TASK gives missing N atom near the interface of an Al$_2$O$_3$ film on GaN(0001) (Ga-face GaN(0001)/Al$_2$O$_3$, interface no. 1, 1.5 Å on the GaN side) (remark: one site in one model; the defect moves or rebonds away from this site; includes a wider rearrangement of the stack; a lower state of another sort isn't counted; the same calculation in HSE06 missed its lab check) a +3/+1 trap level above the GaN valence band edge of 0.99 eV.
HSE06 gives a Ga vacancy with added 2 H near the interface of SiO2 on the polar faces of GaN (Ga-face GaN(0001)/SiO$_2$, interface no. 1, 3.3 Å on the GaN side) (remark: one site in one model; a broken-symmetry spin state; this method missed its lab check) a +1/0 trap level above the GaN valence band edge of 0.42 eV.
HISS gives an O vacancy with 2 N in place of 2 O beside it near the interface of Al2SiO5 on GaN(0001) (0.8 Å into amorphous Al$_2$SiO$_5$ from interface 1 (Ga face, (0001), of GaN)) (remark: one site in one model; a metastable level in HSE06; includes a wider rearrangement of the stack; its depth differs with its charge; the same calculation in HSE06 missed its lab check) a +1/0 trap level above the GaN valence band edge of 0.79 eV.